First-principles data

[r2SCAN+rVV10] GaN(10-10), with one F on each top Ga and one H on each top N, etch step *Ga + *NH + HF(g) + NH3(g) → *Ga-F + *NH-H + NH3(g) (HF splitting its H-F bond over Ga and NH, with NH3 as the proton's relay), 0.99 nm² cell (remark: the saddle covers only a later part of the step; charges from the smooth valence density): q_Bader(reacting Ga) at the TS = 1.84 e, q_Bader(reacting F) at the TS = -0.77 e
[r2SCAN+rVV10] bare GaAs(111)A-(2×2), reaction H2O(g) → OH* + H* (dissociative adsorption; OH goes to the Ga atom and H to the As atom) at two bonded surface atoms (bare Ga and bare As), surface cell area 1.66 nm²: q_Bader of the reacting Ga atom at the TS = 0.97 e, q_Bader of the reacting As atom at the TS = -0.57 e, q_Bader of the reacting O atom at the TS = -1.18 e, q_Bader of the reacting H atom at the TS = 0.16 e